With rev-vdW-DF2, we obtain for the H-transfer step from adsorbed CH2C(C)C to the Ru(10-15) surface, CH2C(C)C* → CHC(C)C* + H* (remark: not checked against measurements) a reaction energy (each species adsorbed separately) of 0.63 eV. With ωB97M-V//r²SCAN+rVV10, we obtain for bis(ethylcyclopentadienyl)ruthenium adsorbed on a full inhibitor layer of HCOOH (bound by HCOOH + OH* → CHO2* + H2O; 4.1 per nm²), less one molecule per cell, on a-SiO2 slab with 4.1 surface OH per nm² (in-plane cell area 1.45 nm²) (remark: not checked against measurements; one patch of a glass that a learned potential made; the slab has a lower form) a molecular adsorption energy (negative if bound) of -0.95 eV. Calculations on Pt segregated at the Σ3 (111)[1-10] symmetric tilt grain boundary in fcc Cu (areal solute density 1/0.66 nm⁻²) with r2SCAN meta-GGA (remark: only its sign was checked against measurements) yield a Rice-Wang change in the work of separation per solute atom (negative if embrittling) (solute at its most stable site on either fracture surface) of -0.18 eV and a change in the work of separation per area (solute at its most stable site on either fracture surface) of -0.04 J/m². With B2GP-PLYP-D3(BJ)//ωB97X-D3(BJ), we obtain for the gas-phase dissociative ionization e⁻ + IrCp(CO)(PF3) → Ir(CO)(PF3) + Cp⁺ + 2 e⁻ (remark: not checked against measurements) a thermochemical threshold energy at 0 K of 12.79 eV. With PBE0-D3(BJ), we obtain for gaseous Ta(NtBu)(NH2)3 a shortest Ta-N distance (centre to ligand) of 1.761 Å, a longest Ta-N distance (centre to ligand) of 1.991 Å, an intrinsic atomic orbital charge on the central Ta of 1.47 e and a Bader charge on the central Ta of 2.61 e. Calculations on Li7Ge2 [Cmmm, #65] (relaxed using the r2SCAN functional, c the shortest axis and b the longest) with r²SCAN + Boltzmann transport with a constant mean free path (remark: not checked against measurements) yield a transverse orbital magnetoresistance Δρ/ρ (averaged over three axes, with field times mean free path at 100 T nm) of 0.97 %, a transverse orbital magnetoresistance Δρ/ρ (averaged over three axes, with field times mean free path at 1000 T nm) of 42 %, a longitudinal orbital magnetoresistance Δρ/ρ (averaged over three axes, with field times mean free path at 100 T nm) of 0.40 % and a longitudinal orbital magnetoresistance Δρ/ρ (averaged over three axes, with field times mean free path at 1000 T nm) of 19 %. With LAK, we obtain for Ni2HfSi2 [I4/mmm, #139] (remark: not checked against measurements) a product ρλ of resistivity and mean free path (constant mean free path, along a) of 12.1 ×10⁻¹⁶ Ω m², a product ρλ of resistivity and mean free path (constant mean free path, along c) of 7.21 ×10⁻¹⁶ Ω m² and a product ρλ of resistivity and mean free path (constant mean free path, averaged over directions) of 9.85 ×10⁻¹⁶ Ω m². Calculations on Al in place of one Pd atom 1.9 Å below the Pd(100) surface with rev-vdW-DF2 (remark: this method missed its lab check on pure metals) yield a substitution energy (Al taken from solid Al, Pd returned to solid Pd) of -2.96 eV and a segregation energy (from the like site 3.9 Å deep, negative if this site is favored) of -0.11 eV. With r2SCAN meta-GGA, we obtain for the Ru(0001) (A3)/Ir(111) (A1) heterojunction (the lowest in energy of 3 small samples, listed from the bottom up, strained by up to 0.3%, close-packed rows parallel, with about 50% of the atoms exchanged at random between the two interfacial planes) (remark: the mixing is imposed, and needn't be stable) a shortest Ru-Ir distance (between the lower Ru and the upper Ir) of 2.65 Å. Calculations on an O atom (bonded to 2 Ga and 2 Zn; 3.61 Å from the defect) at an O vacancy holding two H (charge +2; as one H on metal and a hydroxyl; the missing O was bonded to 1 In and 3 Zn; nearest metals Zn at 2.0 Å, Zn at 2.0 Å, In at 2.1 Å, Zn at 2.4 Å and Zn at 3.6 Å) in a-In–Ga–Zn–O with cation ratio In:Ga:Zn = 1:1:2 with HSE06 on r²SCAN geometries (remark: such values missed their lab check; a learned potential made the glass) yield a quadrupole coupling C_Q of ¹⁷O of 2.13 MHz. With HSE06 on r²SCAN geometries, we obtain for an In atom (bonded to 6 O; 3.94 Å from the defect) at an O vacancy (charge +2; the missing O was bonded to 1 In, 1 Ga and 1 Zn; nearest metals Zn at 2.0 Å, In at 2.3 Å, Ga at 2.5 Å, Zn at 3.1 Å and In at 3.3 Å) in melt-quenched amorphous InGaZnO4 (quench rate 270 K/ps) (remark: such values missed their lab check, which had only other elements; a learned potential made the glass) a quadrupole coupling C_Q of ¹¹⁵In of 159 MHz. With r²SCAN with HSE06 band edges, we obtain for B at the O position in rhombohedral yttrium oxyfluoride (remark: such peaks were too low in GaN) an emission peak if radiative (hole capture at charge +1) of 2.75 eV. With DFT (PBEsol), we obtain for randomly placed Mo atoms on Si sites in MoSi2 [I4/mmm] (12.2 per 100 lattice sites, or 18% of the Si sites) (remark: a cell changed shape, which a film might not allow) a root-mean-square displacement of the atoms from their lattice sites of 0.18 Å and a largest principal strain against the perfect crystal at equal volume (in any cell, uncertain by up to 2 points) of 3.3 %. Calculations on Sc_Al–V_Al defect complex in scandium trialuminide (Al3Sc) [Pm-3m, #221] with r2SCAN meta-GGA (remark: this method missed its lab check on diffusion in compounds) yield a migration barrier of 1.15 eV and an activation energy of diffusion, formation plus migration (stoichiometric crystal at 300 °C) of 4.13 eV. With r²SCAN-D4//ωB97X-D3(BJ), we obtain for gaseous SiFBr2I (name: dibromofluoroiodosilane) an adiabatic ionization energy of 9.70 eV. Calculations on the reaction P(SiH3)3(g) → P(SiH3)2* + SiH3* (dissociative adsorption) at two bonded surface atoms (bare Si and bare Si) on otherwise H-covered Si(110) (1.25 nm² cell) with rev-vdW-DF2//r²SCAN+rVV10 (remark: r2SCAN+rVV10 missed its lab check on barriers) yield an activation barrier (from the adsorbed state) of 0.13 eV, a transition-state energy (relative to the separated reactants) of -1.00 eV and a reverse barrier of 1.03 eV.